SbBiTe3 [C2/m] by r²SCAN+D3(BJ) -> mean bond length between the Bi site and its 5 nearest neighbours 3.129 Å